Calculated properties

When Cs3SO4H [#215] (-1% [111] uniaxial strain) is calculated with DD-PBE0, the theoretical Eg is 5.53 eV.
When Cu4ZnCdO8 [#216] is calculated with v2-sregTM, the magnetic moment is 0.57 μB/atom.
When BeHg4Se5 [#82] ((100) in-plane biaxial strain of +1.6%) is calculated with PET-OMat-S (machine-learned potential), the strain-induced change in total energy is 2.520 meV per atom and the average in-plane normal stress (+ tensile, − compressive) is 0.901 GPa.
When In4TeSe2S [P3m1] is calculated with SevenNet-l3i5+D3(BJ) (machine-learned potential), the bulk elastic modulus is 26 GPa.